Calculated properties

[PET-OMAD-S (machine-learned potential)] CdAsP (No. 24): ΔH_f = -0.1 eV atom⁻¹
[PET-OMat-S (machine-learned potential)] HgGa4Bi4Te (No. 160) (remark: without LO-TO splitting): highest phonon wavenumber at q = 0 (without LO–TO splitting) = 181 cm⁻¹
[HSE06] GdOBr (No. 129): lowest Γ-point phonon frequency excluding acoustic modes (imaginary reported as negative) = -182.8 cm⁻¹
[AM05] AlBP2 (No. 156), +1% strain applied along the [11-20] axis: computed smallest direct gap = 1.206 eV
[DD-r²SCANH] Ge4RuP4 (P1), +3% biaxial strain in the (001) plane, other dimensions held: computed band gap = 1.4 eV
[HSE06] MgHgSn2P4 (No. 82), +0.8% strain applied along the [001] axis: cell volume per atom = 25 Å3/atom
[TM] Ca2Au2AsP (Cm): cell volume per atom = 21 Å3/atom
[LDA] CaGeF6 (No. 166): direction-averaged hole mass m_h (harmonic mean) = 2.535 mₑ